DFT results

Within r2SCAN, Hg4Se3S (space group Amm2) (-4.5% uniaxial strain along [010]) is found to have a maximum distance from S to its first-shell neighbors of 2.636 Å and a mean strain normal to the load axis of 1.560 %. Within r2SCAN, CaS3 (space group Aea2, No. 41) (-0.75% biaxial strain in the (001) plane) is found to have a maximum distance from S to its first-shell neighbors of 2.072 Å and a lattice strain perpendicular to the (001) planes of 0.772 %. Within r2SCAN, ordered Mg0.5Cd0.5S0.25Te0.75 (space group Cm, No. 8) (-3.6% biaxial strain in the (001) plane) is found to have a maximum distance from S to its first-shell neighbors of 2.587 Å and a lattice strain perpendicular to the (001) planes of 4.323 %. Within r2SCAN, Ag3PS4 (space group Pmn2_1, No. 31) (+0.5% biaxial strain in the (100) plane) is found to have a maximum distance from S to its first-shell neighbors of 2.072 Å and a lattice strain perpendicular to the (100) planes of -0.546 %. ordered In0.5Ga0.5S (space group Pmn2_1, No. 31) was studied in r2SCAN, where its maximum distance from S to its first-shell neighbors equals 2.536 Å. ordered InTe0.5S0.5 (space group Pmn2_1, No. 31) (+1% uniaxial strain along [001]) was studied in r2SCAN, where its maximum distance from S to its first-shell neighbors equals 2.608 Å and its mean strain normal to the load axis equals -0.665 %. SiS2 (space group Pna2_1, No. 33) (+0.75% biaxial strain in the (001) plane) was studied in HSE06, where its maximum distance from S to its first-shell neighbors equals 2.148 Å and its lattice strain perpendicular to the (001) planes equals -0.149 %. Within r2SCAN, InS (space group Pnnm, No. 58) (+1% biaxial strain in the (001) plane) is found to have a maximum distance from S to its first-shell neighbors of 2.557 Å and a lattice strain perpendicular to the (001) planes of -0.308 %. Mg6SSe2Te3 (space group Pm, No. 6) (-1.2% biaxial strain in the (100) plane) was studied in r2SCAN, where its maximum distance from S to its first-shell neighbors equals 2.520 Å and its lattice strain perpendicular to the (100) planes equals 1.222 %. marcasite FeS2 (space group Pnnm) (+0.75% biaxial strain in the (001) plane) was studied in r2SCAN, where its maximum distance from S to its first-shell neighbors equals 2.252 Å and its lattice strain perpendicular to the (001) planes equals -0.336 %. Within HSE06+D3, ordered In1.5Al0.5S3 (space group Cm, No. 8) (at 2 GPa) is found to have a maximum distance from S to its first-shell neighbors of 2.903 Å and a ΔV/V0 of -5.664 %. TeS2 (space group C2, No. 5) (at 4 GPa) was studied in r2SCAN+rVV10, where its maximum distance from S to its first-shell neighbors equals 2.076 Å and its ΔV/V0 equals -15.12 %.